| crystal | space group | case | functional | remark | result |
|---|---|---|---|---|---|
| isolated neutral Li–Sr atom pair | - | lowest electronic state found, spin-unrestricted | scalar-relativistic r2SCAN | - | expectation value of S² (0.35 Å apart) 3.77; expectation value of S² (0.4 Å apart) 3.76; expectation value of S² (0.45 Å apart) 3.76; expectation value of S² (0.5 Å apart) 3.76; expectation value of S² (0.6 Å apart) 3.76; expectation value of S² (0.7 Å apart) 3.76 |
| amorphous Ga-Zn oxide (Ga:Zn = 5:1) | - | Ga atom (bonded to 4 O; 3.59 Å from the defect) at an O vacancy holding one H (charge +1; as H on metal; the missing O was bonded to 3 Ga; nearest metals Ga at 2.0 Å, Ga at 2.4 Å, Ga at 2.5 Å, Ga at 3.1 Å and Zn at 3.5 Å) | DFT-r2SCAN | not checked against measurements; a learned potential made the glass; without the cell's charged background, about 0.2 eV higher per unit of positive charge; with the core hole its sign may differ | initial-state Ga 1s binding-energy shift (relative to its element's mean in the defect-free film) -0.59 eV; initial-state Ga 1s binding-energy shift (relative to the same atom without the defect) 0.01 eV |
| the gas-phase dissociative ionization e⁻ + MoCl4I → MoCl3I⁺ + Cl + 2 e⁻ | - | - | PBE0-D3(BJ)//ωB97X-D3(BJ) | not checked against measurements | thermochemical threshold energy at 0 K 10.41 eV |
| gas-phase reaction FeCpMe(CO)2 → FeCp(CO)2 + Me | - | - | a collision-limit estimate on ωB97M(2)//PBE0-D3(BJ) | not checked against measurements; far from the other functionals | log10 of an upper bound on the high-pressure rate constant in s⁻¹ (200 °C) -7.9; log10 of an upper bound on the high-pressure rate constant in s⁻¹ (300 °C) -3.2; log10 of an upper bound on the high-pressure rate constant in s⁻¹ (400 °C) 0.1 |
| breaking of the Si-N bond by F⁻(aq) in silicon nitride modeled as the cluster Si(NH2)(OH)2-NHSiH3 | - | 3 further explicit waters, etchant at 1 mol/L, associative path | ωB97M-V/C-PCM//B3LYP-D4 | this method missed its lab check; the change with temperature is unreliable; ωB97M-V's Si-N barriers are far below those from measured etch rates | log10 of the Eyring rate per bond in s⁻¹ (80 °C, 1 mol/L of etchant) 1.1 |
| CH3CH(CH3)NC(CH3)NC(CH2)CH3 adsorbed on Cu(111) | - | - | rev-vdW-DF2 | - | shortest bond from adsorbate C to surface Cu 2.25 Å; shortest bond from adsorbate N to surface Cu 1.99 Å; longest C-C bond length within the adsorbate 1.53 Å; longest C-N bond length within the adsorbate 1.48 Å |
| gas-phase dissociation AsCl2(NEtMe)⁺ → AsCl(NEtMe)⁺ + Cl | - | - | ωB97M-V//ωB97X-D3(BJ) | not checked against measurements; the ion is at best metastable | dissociation energy at 0 K 1.74 eV |
| polar Pca2₁ orthorhombic HfO2 | - | (011) film at -3% biaxial strain, single domain, axis 1 the long one and 3 along the polarization as counted from fluorite | DFT (LDA) | not checked against measurements | elastic constant C44 92 GPa; elastic constant C55 111 GPa; elastic constant C66 159 GPa |
| HfCp2Cl2 adsorbed on amorphous SiO2 with 4.1 F per nm² | - | coverage 0.69 per nm², intact | RPBE-D3//r2SCAN+rVV10 | not checked against measurements; one small patch, and a learned potential made the glass; the surface is metastable, as it has a lower form | adsorption energy (negative if bound) -0.69 eV |
| amorphous multicomponent oxide with In, Ga and Zn cations in a mole ratio of 5:1:6 | - | O atom (neighbours Zn at 1.95 Å (which has 4 O), In at 2.10 Å (4 O), In at 2.14 Å (5 O); 2.85 Å from the defect) at an O vacancy (charge +1; the missing O was bonded to 3 In and 1 Zn; nearest metals Zn at 1.8 Å, In at 2.3 Å, In at 2.5 Å, In at 2.8 Å and In at 2.9 Å) | DFT-r2SCAN | a learned potential made the glass; it may ionize in a larger cell; this form is never the stable one in HSE06 | net s spin on the atom (in its PAW sphere) 0.007 electrons; net p spin on the atom (in its PAW sphere) 0.058 electrons |
| gaseous MoCl(CO)2⁻ | - | triplet, anion of: dicarbonylchloromolybdenum | PBE0-D3(BJ)//ωB97X-D3(BJ) | the singlet is spin-contaminated, so the true gap may differ much | electronic energy of the singlet relative to the triplet 0.20 eV |
| HfZrO4 | Pc | Mg on Hf's site, net spin 0 μB at charge 0 and 1 μB at charge -1 | DFT-HSE06 | the same atoms are lower as another defect; one charge is never the lowest (negative U); one vibration describes it poorly; the host also self-traps holes; such barriers missed their lab check, and real ones can be far lower | classical capture barrier from the configuration-coordinate curves (hole capture at charge -1) 0.46 eV |
| the reaction Ta(CH3)3Cl* → Ta(CH3)2Cl* + CH3* on Al-terminated Al3Ta(110) | - | - | rev-vdW-DF2 | - | Ta-C distance in the transition state (breaking bond) 3.41 Å; magnitude of the transition state's imaginary frequency (rigid slab) 57 cm-1; net Bader charge on the adsorbate in the transition state -1.70 e; zero-point correction to the forward barrier -0.03 eV |
| the Σ9 (111)/(-1-15)[1-10] asymmetric tilt grain boundary in diamond-cubic C | - | - | DFT-HSE06 | not checked against measurements; the boundary was relaxed in a higher electronic state | work of separation 7.91 J/m² |
| β-ZrF4(100) surface | - | ligand transfer F* + Hhfac → hfac* + HF, which hands hfac to a top Zr atom (originally bonded to 6 F), 1.54 nm² cell | RPBE//r2SCAN+rVV10 | not checked against measurements | adsorption energy before reaction (negative if bound) 0.41 eV; reaction energy (from the separated reactants to the separated products) 0.62 eV; reaction energy (from the separated reactants to the adsorbed products, before desorption) 0.74 eV; desorption energy of the gaseous product -0.12 eV |
| ZnInGaO4 | R3m | point defect Ca_Ga, ordered model, charge -1 | r2SCAN + T-matrix | not checked against measurements; the defect's scattering is probably a little low; a weak resonance can come from the cell's size; the real, disordered material conducts heat much less well | resonant phonon-scattering frequency 2.4 THz |